Simulation summary

trigonal Sr$_{3}$Cu$_{2}$Zn$_{2}$As$_{4}$ [P$\bar{3}$m1], V$_{As}^{×}$ center (4-fold site), 33-atom supercell | HISS | N(E) within ~0.4 eV of E$_{F}$ 0.116 states/eV per atom
tetragonal YZrN$_{2}$ [P4/mmm] | PET-OMat-S (machine-learned potential) | E$_{form}$ -1.78 eV/atom
Ti4Rh5Al [P4/mmm], (110) surface, 4.1 Å film | DFT (r2SCAN) | mean distance to the closest neighbouring atom 2.551 angstrom | separation of the film's two opposite outermost atomic planes 2.148 angstrom | shortest interatomic distance 2.515 angstrom
hexagonal HfNiAl(10$\bar{1}$0) [P$\bar{6}$2m], film thickness 5.9 Å | DFT (r2SCAN) | mean distance to the closest neighbouring atom 2.509 angstrom | separation of the film's two opposite outermost atomic planes 4.561 angstrom | shortest interatomic distance 2.387 angstrom
triclinic SrCa$_{3}$Rh(001) [P$\bar{1}$], film thickness 21.1 Å | DFT (r2SCAN) | N(E) within ~0.2 eV of E$_{F}$ 0.641 states/eV per atom
NaZrS2 [R-3m] | DFT (PBEsol) | atomic volume 19.3 Å³/atom
hexagonal Zr$_{5}$Pb$_{3}$Sb [P6$_{3}$/mcm], Mg$_{Pb}$ center, on 1 of 12 sublattice sites | DFT (r2SCAN) | N(E) within ~0.4 eV of E$_{F}$ 0.555 states/eV per atom
Zr4Al [I4/m], (110) surface, 19.8 Å film | DFT (r2SCAN) | mean distance to the closest neighbouring atom 3.022 angstrom | separation of the film's two opposite outermost atomic planes 18.64 angstrom | shortest interatomic distance 2.953 angstrom
ScTi2Al4 [I4/mmm], neutral Sc interstitial, 28-atom cell, from the pure elements | AM05 (remark: doubtful: it includes the strain energy of another functional's geometry) | formation energy E$_{f}$ 1.95 eV
tetragonal RbAuS$_{2}$(101) [P4/mbm], film thickness 14.5 Å | hybrid DFT (HSE06) | surface energy 0.54 J m⁻²
tetragonal Mn$_{2}$Fe$_{4}$Pt$_{3}$Ni$_{3}$ [P4mm] | DFT (r2SCAN) | c$_{13}$ 156.6 GPa | c$_{33}$ 259.3 GPa | c$_{44}$ 96.43 GPa | highest spin moment of any atom 3.926 μ_B | ν (Hill average) 0.316
triclinic MgFePO$_{5}$ [P1] | DFT (r2SCAN) | lattice parameter a 5.317 angstrom | unit-cell parameter b 5.317 angstrom | c-axis lattice parameter 6.850 angstrom
Mn5Si3-type Y$_{5}$Si$_{3}$, Sn$_{Si}$ center, on 1 of 12 sublattice sites | DFT (LDA) (remark: doubtful: it includes the strain energy of another functional's geometry) | substitutional energy 0.00 eV
hexagonal MoP, Ru$_{Mo}$ center, on 1 of 27 sublattice sites | DFT (PBEsol) (remark: doubtful) | substitutional energy 0.93 eV
cubic La$_{6}$Ga$_{2}$NO [Fm$\bar{3}$m], V$_{La}^{×}$ center, 30-atom supercell | r2SCAN+D3(BJ)-ATM | N(E) within ~0.4 eV of E$_{F}$ 0.586 states/eV per atom
tetragonal Sr$_{4}$PbSe$_{5}$ [I4/m] | SevenNet-l3i5 (machine-learned potential) (remark: without LO-TO splitting) | ω$_{max}$(Γ) 131 cm⁻¹
tetragonal RhPdBi$_{4}$ [P4/mmm] | DFT (PBEsol) | N(E) within ~0.4 eV of E$_{F}$ 0.512 states/eV per atom | VRH shear modulus G 27.19 GPa | aggregate Young's modulus Y (VRH) 74.24 GPa | c$_{11}$ 127.0 GPa | c$_{12}$ 84.36 GPa | c$_{13}$ 64.68 GPa
cubic Ir$_{2}$ZnGa [Fm$\bar{3}$m], Ge$_{Ga}$ center, on 1 of 8 sublattice sites | hybrid DFT (HSE06) | N(E) within ~0.4 eV of E$_{F}$ 0.196 states/eV per atom
orthorhombic Sc$_{3}$SiSe$_{2}$ [Immm] | r2SCAN+D3(BJ)-ATM+SOC (remark: doubtful: it includes the strain energy of another functional's geometry) | E$_{form}$ -1.59 eV/atom
HfTa4VC4 [R-3m], neutral V vacancy, 40-atom cell | DFT (r2SCAN) | N(E) within ~0.4 eV of E$_{F}$ 0.300 states/eV per atom
tetragonal RuRhNi$_{2}$Al$_{4}$ [P4/mmm], Ag$_{Ru}$ center, on 1 of 4 sublattice sites | DFT (PBEsol) | substitutional energy 1.60 eV
Ba2Ag2S2Se [C2/m], (001) surface, 17.8 Å film | BLYP | CBM depth below vacuum 2.92 eV
trigonal SrAu$_{2}$AgZn$_{2}$(11$\bar{2}$0) [P$\bar{3}$m1], film thickness 6.7 Å | DFT (r2SCAN) | mean distance to the closest neighbouring atom 2.723 angstrom | separation of the film's two opposite outermost atomic planes 4.449 angstrom | shortest interatomic distance 2.556 angstrom
orthorhombic BaPtZn$_{3}$(110) [Cmc2$_{1}$], film thickness 8.1 Å | hybrid DFT (HSE06) | theoretical bandgap energy 0.00 eV